Crystal  Symmetry  System  Functional  Remark  Result
theta-alumina (001)  -  11.0 Å thick film  DFT (PBE)  -  mean distance to the nearest neighbour 1.781 Å; distance between the film's outermost nuclei 9.953 Å; shortest distance between two atoms 1.719 Å
Li2MgTl  Fm-3m  (110) surface, 7.1 Å film  DFT (PBEsol)  -  mean distance to the nearest neighbour 2.825 Å; distance between the film's outermost nuclei 5.134 Å; shortest distance between two atoms 2.799 Å
MgSnCS  R3m  (11-20) surface, 5.7 Å film  DFT (PBEsol)  -  mean distance to the nearest neighbour 2.077 Å; distance between the film's outermost nuclei 4.180 Å; shortest distance between two atoms 1.357 Å
PdPb$_{2}$ (101)  I4/mcm  8.9 Å thick film  DFT (PBEsol)  -  mean distance to the nearest neighbour 2.831 Å; distance between the film's outermost nuclei 7.237 Å; shortest distance between two atoms 2.744 Å
ScAgP$_{2}$S$_{6}$  P$\bar{3}$1c  two-dimensional structure, 2-layer  PBE+D3(BJ)  -  mean distance to the nearest neighbour 2.158 Å; height between the outermost atoms 9.710 Å; mean spacing of the layers 6.336 Å
Ge4TeSe3  -  sheet  DFT (PBE)  -  mean distance to the nearest neighbour 2.582 Å; height between the outermost atoms 2.872 Å; lattice constant a 8.098 Å; lattice constant b 8.687 Å; mean distance from Se to its 3 nearest neighbours 2.619 Å; mean distance from Te to its 3 nearest neighbours 2.839 Å
CaIn$_{2}$P$_{2}$ (11$\bar{2}$0)  P6$_{3}$/mmc  4.0 Å thick film  DFT (PBEsol)  -  mean distance to the nearest neighbour 2.543 Å; distance between the film's outermost nuclei 2.211 Å; shortest distance between two atoms 2.485 Å
ordered Hf$_{0.5}$Zr$_{0.5}$O$_{2}$ (010)  Pmmn  5.4 Å thick film  DFT (PBE)  -  mean distance to the nearest neighbour 2.064 Å; distance between the film's outermost nuclei 3.952 Å; shortest distance between two atoms 2.027 Å
Al$_{2}$BN$_{3}$ (100)  Cmc2$_{1}$  13.4 Å thick film  DFT (PBE)  -  mean distance to the nearest neighbour 1.695 Å; distance between the film's outermost nuclei 11.60 Å; shortest distance between two atoms 1.589 Å
VMoN$_{2}$ (11$\bar{2}$0)  P$\bar{6}$m2  7.1 Å thick film  DFT (PBEsol)  -  mean distance to the nearest neighbour 1.992 Å; distance between the film's outermost nuclei 5.677 Å; shortest distance between two atoms 1.887 Å
dhcp Co  P63/mmc  (0001) surface, 6.0 Å film  DFT (PBEsol)  -  mean distance to the nearest neighbour 2.416 Å; distance between the film's outermost nuclei 3.913 Å; shortest distance between two atoms 2.416 Å
ordered Zr$_{0.5}$Ti$_{0.5}$O$_{2}$ (001)  P2$_{1}$  15.4 Å thick film  DFT (PBE)  -  mean distance to the nearest neighbour 1.980 Å; distance between the film's outermost nuclei 14.60 Å; shortest distance between two atoms 1.852 Å
SnSi2C3  Imm2  (100) surface, 6.5 Å film  DFT (PBE)  -  mean distance to the nearest neighbour 1.874 Å; distance between the film's outermost nuclei 4.957 Å; shortest distance between two atoms 1.787 Å
CoCu  -  (11-20) film, about 7 Å thick, with Ru for the outermost Co  DFT (PBEsol)  -  mean distance to the nearest neighbour 2.411 Å; height between the outermost atoms 6.257 Å; distance from a replaced site to the nearest atom of the rest of the film 2.400 Å
trichromium silicide (110)  Fm$\bar{3}$m  6.0 Å thick film  DFT (PBEsol)  doubtful  mean distance to the nearest neighbour 2.412 Å; distance between the film's outermost nuclei 4.269 Å; shortest distance between two atoms 2.345 Å
Ni3Sn2Bi2  C2/m  (001) surface, 5.2 Å film  DFT (r2SCAN)  -  mean distance to the nearest neighbour 2.581 Å; distance between the film's outermost nuclei 3.758 Å; shortest distance between two atoms 2.528 Å